{"formula": "Ca2FeO3", "sg": "Immm, orthorhombic", "case": "with the lattice vectors of Sr2FeO3", "xc": "GGA-PBEsol", "remark": "without LO-TO splitting", "highest-frequency Γ mode without LO–TO splitting [cm⁻¹]": 576}
{"formula": "K2Cd2OSe2", "sg": "C2/m, monoclinic", "case": "(010) plane strained biaxially by -1.5%", "xc": "MS-PBEl", "cell volume per atom [Å³/atom]": 26}
{"formula": "BaAg2Sn", "sg": "R-3m, rhombohedral", "xc": "HSE", "density of states N(E) averaged over approximately EF ± 0.2 eV [states/eV per atom]": 0.231, "average electron speed at the Fermi level [10⁵ m/s]": 8.484}
{"formula": "TiAl2Si2", "sg": "P-3m1, trigonal", "xc": "GGA-PBEsol", "lowest optical-branch frequency at the BZ center (negative for an imaginary mode) [cm⁻¹]": 160.3}
{"formula": "TaMo5", "sg": "Cmmm, orthorhombic", "case": "at a pressure of 10 GPa", "xc": "r²SCAN", "lowest optical-branch frequency at the BZ center (negative for an imaginary mode) [cm⁻¹]": 170.3}
{"formula": "ScTiP2", "sg": "P4/mmm, tetragonal", "xc": "HSE", "Debye temperature (elastic) [K]": 596.7}
{"formula": "CuHf2Sb3", "sg": "P-4m2", "xc": "r2SCAN-L", "density of states N(E) averaged over approximately EF ± 0.2 eV [states/eV per atom]": 0.501}
{"formula": "Nb2RuAl3", "sg": "R-3m, rhombohedral", "xc": "LAK", "formation energy from the elements [eV/atom]": -0.6}
{"formula": "corundum-type V2O3", "sg": "R-3c", "xc": "PBEsol+DMFT", "largest long-lived d-shell local moment in the paramagnetic state [Bohr magnetons]": 1.614, "maximum equal-time d-shell moment [Bohr magnetons]": 2.057, "effective mass enhancement": 4.808}
{"formula": "Cs2SrPbCl6", "sg": "Fm-3m, cubic", "case": "with the lattice vectors of Cs2SrCdCl6", "xc": "DD-RSH-CAM", "computed bandgap energy [eV]": 6.5}
{"formula": "RbNaZnSe2", "sg": "I-4m2, tetragonal", "xc": "PET-OMat-S (machine-learned potential)", "G_Hill [GPa]": 9.31, "Young's modulus E in the Hill approximation [GPa]": 24.29, "elastic constant C11 [GPa]": 45.75, "elastic constant C12 [GPa]": 15.17, "elastic constant C13 [GPa]": 10.21, "elastic constant C33 [GPa]": 29.37}
{"formula": "Mg2PdO4", "sg": "Cmmm, orthorhombic", "xc": "SevenNet-l3i5 (machine-learned potential)", "G_Hill [GPa]": 53.13, "Young's modulus E in the Hill approximation [GPa]": 134.7, "νH": 0.268, "vL (polycrystal) [km/s]": 6.035, "polycrystalline transverse sound velocity [km/s]": 3.398, "Debye temperature (elastic) [K]": 501.7}
{"formula": "Mo3RuCN3", "sg": "Pm", "xc": "HSE", "formation energy from the elements [eV/atom]": -0.1}
{"formula": "ZnIn3PTe2Se2", "sg": "P1, triclinic", "xc": "HSE", "maximum zone-centre vibrational frequency of the computational cell [cm⁻¹]": 325.9, "mixing energy relative to ZnIn3PTe4 and ZnIn3PSe4 in the P1 structure [meV/atom]": 6.324}
{"formula": "TiNb3B4", "sg": "Cm, monoclinic", "xc": "r²SCAN", "cell volume per atom [Å³/atom]": 11}
{"formula": "marcasite-type RuN2", "case": "at a pressure of 6 GPa", "xc": "r2SCAN-L", "computed bandgap energy [eV]": 0.0}